Simulation summary

Crystal; System; Theory; Remark; Result
MoOCl4/H(1 ML, fcc)/Co(0001); coverage 1.19 per nm², intact; r2SCAN+rVV10; -; "net Bader charge on the adsorbate -0.52 e; work function change on adsorption 1.69 eV; magnitude of the adsorbate's Hirshfeld spin moment 0.60 μB"
metathesis reaction Si(OCH3)4 + Si2H6 → SiH(OCH3)3 + CH3OSiH2SiH3 in the gas phase; -; transition-state theory with Eckart tunneling on PBE0-D3(BJ)//ωB97X-D3(BJ); not checked against measurements; "log10 of the rate constant in cm³ molecule⁻¹ s⁻¹ (100 °C, high-pressure limit) -30.2; log10 of the rate constant in cm³ molecule⁻¹ s⁻¹ (200 °C, high-pressure limit) -27.0; log10 of the rate constant in cm³ molecule⁻¹ s⁻¹ (300 °C, high-pressure limit) -24.9; log10 of the rate constant in cm³ molecule⁻¹ s⁻¹ (400 °C, high-pressure limit) -23.4"
amorphous 1:1:4 indium-gallium-zinc oxide; "O atom (bonded to 1 In, 1 Ga and 2 Zn; 2.78 Å from the defect) at an O vacancy (charge 0; the missing O was bonded to 1 In, 1 Ga and 1 Zn; nearest metals In at 1.1 Å, Zn at 1.8 Å, Ga at 2.9 Å, Zn at 3.1 Å and Zn at 3.3 Å)"; LAK on r2SCAN geometries; "such values missed their lab check; a learned potential made the glass"; quadrupole coupling C_Q of ¹⁷O -2.07 MHz
single Rh adatom at an A-type step on Rh(111) with Ru in every other edge site; -; transition-state theory on r2SCAN+rVV10 with PBEsol's prefactor; "this method missed its lab check on barriers; the slab's magnetism may be an artefact; the added element's arrangement is assumed"; "rate per path of hopping on the terrace (25 °C) 2.3e+09 s⁻¹; rate per path of hopping on the terrace (100 °C) 9.5e+09 s⁻¹; rate per path of hopping on the terrace (250 °C) 4.8e+10 s⁻¹; rate per path of hopping on the terrace (400 °C) 1.2e+11 s⁻¹"